H_i near the a-HfO2/1L-MoS2 interface (0.3 Å into the monolayer MoS2 from interface 1, bonded to 1 O at charge +1, bonded to 1 Hf at charge -1, Fermi level at the VBM of monolayer MoS2, against H2 molecules) was studied in HSE06+D3(BJ) (remark: one site in one model; not checked against measurements), where its formation energy (charge +1) equals -2.65 eV and its formation energy (charge 0) equals 1.39 eV.
An O atom (bonded to 1 In and 2 Ga; 2.84 Å from the defect) at an O vacancy (charge 0; the missing O was bonded to 1 In, 1 Ga and 1 Zn; nearest metals Ga at 1.4 Å, Zn at 2.0 Å, In at 2.0 Å, In at 3.3 Å and Zn at 3.4 Å) in amorphous In-Ga-Zn oxide (In:Ga:Zn = 2:3:1) was studied in HSE06 on r2SCAN geometries (remark: such values missed their lab check; a learned potential made the glass), where its quadrupole coupling C_Q of ¹⁷O equals 6.68 MHz.
B on Si's site next to Zn on Si's site in diamond cubic Si (space group Fd-3m) (net spin 1 μB at charge 0 and 0 μB at charge -1) was studied in hybrid DFT (HSE06) (remark: the spin is unsure; from an extrapolated curve; such values missed their lab check), where its relaxation energy (charge 0, from the geometry of charge -1) equals 0.12 eV and its Huang Rhys factor (charge 0, from the geometry of charge -1) equals 5.0.
A Si atom (bonded to 3 O at 1.71 to 1.87 Å; 1.6 Å from the defect's centre; 2.1 Å into the amorphous SiO2 from the interface) at an O vacancy (charge -2; 3.1 Å into the amorphous SiO2 from the interface) in a stack of amorphous HfO2 on an amorphous SiO2 substrate was studied in r2SCAN ΔSCF on HSE06 geometries (remark: atoms' shifts narrowly missed their lab check; one small model of the interface; the frozen core made Si's shifts 12% too large in test molecules), where its core-level Si 2p binding-energy shift (relative to the mean line inside the amorphous SiO2 without the defect) equals -3.02 eV.
Within PBE0-D3(BJ)/SMD//B3LYP-D4 with 12 explicit outer waters, [Co(H2O)6]^2+ + C2H4N4 <=> [Co(C2H4N4)(H2O)5]^2+ + H2O (aqueous) (ligand, in any protonation state: 3-amino-1,2,4-triazole) (remark: the same calculation in ωB97M-V/SMD missed its lab check; the method's mean absolute error on like measurements is 2.2 log units) is found to have a log10 of the binding constant at 25 °C of 4.7.
A suspended (0001)-oriented film, 2.16 nm in thickness, of hexagonal TaN (space group P-6m2) (conduction along [11-20] at 300 K, decomposed by atomic-sphere projection, 15 layers of atoms, each face ending in tantalum) was studied in DFT (r2SCAN) (remark: magnetic here, unlike the bulk, perhaps spuriously; functionals differ widely on its moments; another spin state competes), where its share of the ballistic conductance (layer 7 from the top, Ta) equals 1.8 % and its share of the ballistic conductance (layer 8 from the top, N) equals 0.1 %.
the gas-phase reaction Hf(OMe)4 → Hf(OMe)3 + OMe was studied in r2SCAN-D4//PBE0-D3(BJ) (remark: not checked against measurements), where its bond dissociation enthalpy at 298 K equals 458.7 kJ/mol.
A C atom (bonded to 2 H, C and Al, and to Ru of the surface; one of 2 alike) of intact adsorbed AlEt3 on uncovered (0001) face of ruthenium (surface concentration Γ = 0.99 nm⁻²) was studied in RPBE ΔSCF on r2SCAN+rVV10 geometries (remark: its lab check passed, but had no case like this; partly dissociated, with a bond stretched by over 18%), where its core-level C 1s binding energy (from the Fermi level, calibrated to one measured line) equals 284.03 eV.